MoNb<sub>7</sub> (#139) | HSE06 (remark: doubtful: it includes the strain energy of another functional's geometry) | formation energy -0.02 eV per atom
MnP-type PtSi, +2% uniaxial strain along [001] | r²SCAN | lattice constant a 5.589 Å | lattice constant b 3.583 Å | lattice constant c 6.062 Å | density 12.21 g/cm³ | mean distance to the nearest neighbour 2.419 Å | shortest distance from Si to its first shell of neighbours 2.419 Å; vs expt.: PtSi (oP8, Pnma): a = 5.93 Å (on the paper's own axes); unstrained PtSi (Pnma): density 12.4 g/cm³ (300 K)
Sn<sub>2</sub>NbS<sub>2</sub>Se<sub>4</sub> (#156) | PBEsol (remark: doubtful: it includes the strain energy of another functional's geometry) | formation energy -0.46 eV per atom
Cs2Li2MgZnS4 (C222) | AM05 | calculated band gap 2.93 eV